Simulation summary

Formula  Case  Functional  Remark  Result
removal of the N(CH3)2 ligand from adsorbed W(N(CH3)2) on W(110) to form W* + N(CH3)2*  -  optB88-vdW//rev-vdW-DF2  the same calculation in rev-vdW-DF2 missed its lab check  activation energy from the adsorbed reactant 0.58 eV
decomposition of chemisorbed or physisorbed AlBrCl to surface-bound AlBr and Cl on Al/Sc-terminated Al3Sc(111)  -  RPBE//rev-vdW-DF2  -  activation energy from the adsorbed reactant 0.16 eV
reaction cyclo[CH(SiCl)CHCHCHCH]* → cyclo[CH(Si)CHCHCHCH]* + Cl* on Si/Ti-terminated C54-TiSi2(131) (axes a < b < c)  -  r2SCAN+rVV10//rev-vdW-DF2  the same calculation in rev-vdW-DF2 missed its lab check; the barrier may be too low, as DFT didn't follow the whole path  activation energy from the adsorbed reactant 0.44 eV
decomposition of chemisorbed or physisorbed CH3CH(CH3)OH to surface-bound CH3CH(CH3)O and H on N/Ti-terminated TiN(100)  -  RPBE//rev-vdW-DF2  -  activation energy from the adsorbed reactant 0.48 eV; transition-state energy relative to the gas-phase reactant 0.40 eV
CH3CHCH2* dissociation to CH2CHCH2* + H* on CH3C/Rh(111) with 4.0 CH3C species/nm²  1.01 nm² surface supercell  RPBE//rev-vdW-DF2  the reactant is unbound in this method, so this means little  activation energy from the adsorbed reactant 0.50 eV
the reaction PFO* → PF* + O* on Mo(110)  -  RPBE//rev-vdW-DF2  -  activation energy from the adsorbed reactant 0.48 eV
CH3CCH_ads → CH2CCH_ads + H_ads on aluminum-terminated RuAl(100)  -  RPBE//rev-vdW-DF2  the program warned about an electronic state  activation energy from the adsorbed reactant 1.79 eV
SiHBr2(ads) → SiHBr(ads) + Br(ads) on Si-terminated tetragonal MoSi2(112)  -  optB88-vdW//rev-vdW-DF2  the same calculation in rev-vdW-DF2 missed its lab check; the saddle is mainly another motion than the bond's breaking  activation energy from the adsorbed reactant 0.25 eV
WOF(ads) → WO(ads) + F(ads) on Si-terminated tetragonal WSi2(112)  -  RPBE//rev-vdW-DF2  -  activation energy from the adsorbed reactant 0.95 eV
MoO(NH2)* decomposition to Mo(NH2)* + O* over Mo/N-terminated β-Mo2N(001)  -  RPBE//rev-vdW-DF2  -  activation energy from the adsorbed reactant 1.79 eV
P(CH3)2* dissociation into PCH3* and CH3* on Cu(111)  -  rev-vdW-DF2  this method missed its lab check  activation energy from the adsorbed reactant 1.28 eV
Ru(PF2)(PF3)2* dissociation into Ru(PF2)(PF3)* and PF3* on Ru(0001)  -  RPBE//rev-vdW-DF2  an earlier saddle may be higher  activation energy from the adsorbed reactant 0.53 eV
decomposition of chemisorbed or physisorbed CH2OH to surface-bound HCHO and H on Co/Si-terminated CoSi(100)  -  rev-vdW-DF2  this method missed its lab check  activation energy from the adsorbed reactant 0.60 eV
reaction Si2Cl6* → 2 SiCl3* on Si-terminated NbSi2(10-12) precovered with 3.9 CH3O per nm²  1.53 nm² surface supercell  rev-vdW-DF2  this method missed its lab check on clean surfaces' barriers; the surface itself rearranges; the layer rearranges into a higher form than its reference, and a lower one may exist; an adsorbed state may be short-lived; only an estimate, as no saddle converged  activation energy from the adsorbed reactant 0.82 eV
the reaction CH3CHCH2* → CH2CHCH2* + H* on Si-terminated IrSi(011) (axes b < a < c)  -  rev-vdW-DF2  this method missed its lab check  activation energy from the adsorbed reactant 0.67 eV; transition-state energy relative to the gas-phase reactant -0.49 eV
reaction SiF* → F* + Si* on Si-terminated Mo5Si3(110)  -  rev-vdW-DF2  this method missed its lab check; the saddle has no imaginary mode on a rigid slab  activation energy from the adsorbed reactant 1.09 eV
the reaction CH2NH* → CH2N* + H* on Si-terminated Mo3Si(110)  -  r2SCAN+rVV10//rev-vdW-DF2  the same calculation in rev-vdW-DF2 missed its lab check  activation energy from the adsorbed reactant 1.44 eV; transition-state energy relative to the gas-phase reactant -0.33 eV
decomposition of surface-bound SiFCH3 to surface-bound CH3 and SiF on silicon-terminated CoSi2(111)  -  rev-vdW-DF2  this method missed its lab check  activation energy from the adsorbed reactant 1.36 eV
the reaction IrO(CH2CHCH2)* → Ir(CH2CHCH2)* + O* on Ir(211)  -  optB88-vdW//rev-vdW-DF2  the same calculation in rev-vdW-DF2 missed its lab check; the barrier may be too low, as DFT didn't follow the whole path  activation energy from the adsorbed reactant 0.35 eV
CH2CNCH2* dissociation into CH2N* and CH2C* on the Al-terminated θ-CuAl2(001) surface  -  rev-vdW-DF2  this method missed its lab check; the surface itself rearranges; the barrier may be too low, as DFT didn't follow the whole path  activation energy from the adsorbed reactant 1.31 eV
SiH2I_ads → SiHI_ads + H_ads on silicon-terminated NiSi2(111)  -  optB88-vdW//rev-vdW-DF2  the same calculation in rev-vdW-DF2 missed its lab check  activation energy from the adsorbed reactant 0.77 eV
CH3O* dissociation to HCHO* + H* over the Ru/Si-terminated CsCl-type RuSi(110) slab  -  r2SCAN+rVV10//rev-vdW-DF2  the same calculation in rev-vdW-DF2 missed its lab check  activation energy from the adsorbed reactant 1.10 eV
the reaction Ti(C6H6)2* → Ti(C6H6)* + C6H6* on Si-terminated TiSi(210) (axes b < c < a)  -  optB88-vdW//rev-vdW-DF2  the same calculation in rev-vdW-DF2 missed its lab check; DFT didn't follow the whole path  activation energy from the adsorbed reactant 0.55 eV; transition-state energy relative to the gas-phase reactant -0.56 eV
surface reaction SiClF2* → SiClF* + F* on the Si-terminated MnP-type RhSi(011) surface (axes b < a < c)  -  rev-vdW-DF2  this method missed its lab check  activation energy from the adsorbed reactant 0.24 eV
reaction Ni(CH2CHCH2)(Cp)* → Ni(CH2CCH2)(Cp)* + H* on Ni-terminated δ-Ni2Si(100) (axes b < a < c)  -  rev-vdW-DF2  this method missed its lab check; the barrier may be too low, as DFT didn't follow the whole path; DFT didn't follow the whole path  activation energy from the adsorbed reactant 1.51 eV; transition-state energy relative to the gas-phase reactant -1.75 eV
decomposition of chemisorbed or physisorbed Al(CH3)F2 to surface-bound Al(CH3)F and F on Al/Ni-terminated NiAl(110)  -  r2SCAN+rVV10//rev-vdW-DF2  the same calculation in rev-vdW-DF2 missed its lab check  activation energy from the adsorbed reactant 0.84 eV; transition-state energy relative to the gas-phase reactant -1.20 eV
CHCHC_ads → CHCC_ads + H_ads on aluminum-terminated Al3Ti(110)  -  optB88-vdW//rev-vdW-DF2  the same calculation in rev-vdW-DF2 missed its lab check; the surface itself rearranges; the saddle is mainly another motion than the bond's breaking  activation energy from the adsorbed reactant 1.21 eV
reaction AlH2(iPr-amd)* → AlH(iPr-amd)* + H* on Al/Co-terminated CoAl(110)  iPr-amd: N,N'-diisopropylacetamidinate  RPBE//rev-vdW-DF2  -  activation energy from the adsorbed reactant 0.04 eV; transition-state energy relative to the gas-phase reactant -2.49 eV
elementary step Ta(CH3O)(NH)* → Ta(CH3O)N* + H* on the N-terminated (10-11) surface of ε-phase TaN  -  RPBE//rev-vdW-DF2  -  activation energy from the adsorbed reactant 0.91 eV
SiClI3_ads → SiI3_ads + Cl_ads on silicon-terminated TaSi2(10-12)  -  RPBE//rev-vdW-DF2  the path may rise further; only an estimate, as no saddle converged; further bonds break past the saddle; the reactant is unbound in this method, so this means little  activation energy from the adsorbed reactant 0.29 eV
the reaction SiI3OC(CH3)(CHC(CH3)(O))* → acac* + SiI3* on Si-terminated PtSi(011) (axes b < a < c)  acac: acetylacetonate  optB88-vdW//rev-vdW-DF2  the same calculation in rev-vdW-DF2 missed its lab check; a lower, chelated state may have been missed; only an estimate, as no saddle converged  activation energy from the adsorbed reactant 1.19 eV
decomposition of chemisorbed or physisorbed CCNH2 to surface-bound CCNH and H on Ni/Si-terminated NiSi(111)  -  RPBE//rev-vdW-DF2  -  activation energy from the adsorbed reactant 1.09 eV